{"formula": "S-for-Cu substitution at the coincidence-site-lattice interface of θ-CuAl₂(001) (Al-terminated) and TaN(0001) (WC-type, Ta-terminated)", "case": "one solute per 1.08 nm² of interface, lattice-matched at 3:15 surface cells with a 15° twist, mismatch strain of 0.1% and -3.7% taken up by TaN", "xc": "RPBE", "remark": "not checked against measurements; an idealized interface, with no sites tried inside the TaN; the solute relaxes over 1 Å off that site", "segregation energy from its most stable form, off the lattice sites beside an empty Cu site, in bulk CuAl2 (negative if bound) (most stable site) [eV]": -1.31}